Compound; Symmetry; System; Method; Remark; Result
B6Ni20Sc2Zn; Fm-3m, no. 225; -; r²SCAN; -; bulk modulus 227 GPa
LaO6Rh3; Cmmm, no. 65; -; Boltzmann equation in r2SCAN; "without scattering by electrons or spins; metallic, and in good metals electrons carry most of the heat; the lattice part leaves out scattering by electrons, so may be too high"; "ratio of the lattice thermal conductivity in r2SCAN at 300 K in the best direction to that in the worst 1.3; lattice thermal conductivity in r2SCAN at 300 K in the worst direction 16.48 W/(m K); mean lattice thermal conductivity at 300 K by the Boltzmann equation in r2SCAN 18.38 W/(m K)"
BeCo4SiTi2(110); I41/amd, no. 141; -; r²SCAN; -; surface energy 2.51 J/m²
AlN4Ti6; P63/mmc, no. 194; -; r²SCAN; -; volume 11.6 Å³ per atom
(NO)F·3HF; R3; -; r2SCAN+rVV10; -; formation energy -1.28 eV per atom
B4BaHf2O12Pb; R-3c, no. 167; -; r²SCAN; -; "lattice thermal conductivity along a at 300 K by the Boltzmann equation in r2SCAN 1.91 W/(m K); lattice thermal conductivity along b at 300 K by the Boltzmann equation in r2SCAN 1.91 W/(m K); lattice thermal conductivity along c at 300 K by the Boltzmann equation in r2SCAN 1.26 W/(m K); free path beyond which half of the heat is carried at 300 K by the Boltzmann equation in r2SCAN 4.4 nm; mean lattice thermal conductivity with one isotope of each element at 300 K by the Boltzmann equation in r2SCAN 1.72 W/(m K); share of the heat-carrying phonons' scattering that is by four-phonon collisions at 300 K by the Boltzmann equation in r2SCAN 19.5 %"
F2V; Pbca, no. 61; -; r²SCAN; -; "largest atomic moment 2.25 μB; magnetisation 0.00 T; lead of parallel spins over the best other order -18 meV per magnetic atom"
NiGe; Cmcm; -; r²SCAN; -; bulk modulus 149 GPa
BaZn5(11-21); P6/mmm, no. 191; -; r²SCAN; -; surface energy 0.70 J/m²
AlHgSbTe; Pmn21, no. 31; -; r²SCAN; -; volume 32.0 Å³ per atom
Ba4Ga5Zn3; P-6m2, no. 187; -; r²SCAN; -; bulk modulus 38 GPa
CuK5O4; Cc, no. 9; -; r2SCAN+U; -; net magnetic moment 0.00 μB per atom
AlSb3; P3m1, no. 156; carriers: holes, per-atom: 0.05; r²SCAN; -; "superconducting temperature with 0.05 holes per atom in r2SCAN 0.0 K; superconducting temperature by anisotropic theory with 0.05 holes per atom in r2SCAN 0.0 K; electron-phonon coupling λ with 0.05 holes per atom in r2SCAN 0.16; logarithmic mean energy of the phonons that couple with 0.05 holes per atom in r2SCAN 10.1 meV"
Ga4Se3; Pnnm, no. 58; -; r2SCAN with independent particles and HSE06's gap; -; "spread of the onset of absorption between polarisations 0.71 eV; electronic permittivity by independent particles 12.76; limiting solar efficiency of a film 500 nm thick 23.2 %; absorption coefficient at 589 nm 16.58 per μm"
Po2Ru; Pnnm, no. 58; -; r²SCAN; without spin-orbit coupling; calculated band gap 0.00 eV
ScZr2B2N2; R-3m; -; GGA-PBEsol; -; resistivity at 300 K of a square wire 8 nm wide 27.0 μΩ cm
NbSi2AsP3; R3m; -; r2SCAN+rVV10; -; volume 20.0 Å³ per atom
Fe8NiPd3; P4/mmm; -; r²SCAN; -; formation energy -0.02 eV per atom
F18P6W; R-3, no. 148; -; r2SCAN+rVV10; -; formation energy -2.53 eV per atom
O3Sc2(201); Pna21, no. 33; -; r²SCAN; -; surface energy 1.47 J/m²
CuAlSiO4; R3; -; r2SCAN+U; -; net magnetic moment 0.00 μB per atom
Cs2NiTe2; Cmmm, no. 65; temperature: 600, bands: hse06, doping: 21; Boltzmann transport with scattering in proportion to the density of states (r2SCAN's bands fitted to HSE06's, with spin-orbit coupling); -; "Seebeck coefficient with 10²¹ electrons per cm³ at 600 K, with scattering in proportion to the density of states -92 μV/K; Seebeck coefficient with 10²¹ holes per cm³ at 600 K, with scattering in proportion to the density of states 27 μV/K"
Al2C; R-3m; -; r²SCAN; -; "shear modulus 78 GPa; Young's modulus 196 GPa"
As3KSi2; C2/c, no. 15; temperature: 300; Boltzmann equation in r2SCAN; -; "mean lattice thermal conductivity at 300 K by the Boltzmann equation in r2SCAN 1.28 W/(m K); lattice thermal conductivity in its worst direction at 300 K by the Boltzmann equation in r2SCAN 0.40 W/(m K); ratio of the best direction's lattice thermal conductivity to the worst's at 300 K by the Boltzmann equation in r2SCAN 4.30; mean width of the phonons, as a share of their frequency, in r2SCAN at 300 K 2.6 %; share of the lattice thermal conductivity that is tunnelling between modes in r2SCAN at 300 K 24 %"